Formula  Symmetry  Method  Result
Sr2Au5Ga3  Ibam  r²SCAN  theoretical energy gap 0.00 eV
ScZrPTe  R3m  r²SCAN  abs. cross section per particle volume (small sphere in water, 400–700 nm) 15 μm²/μm³; abs. cross section per particle volume (small sphere in water, 700–1350 nm) 7.2 μm²/μm³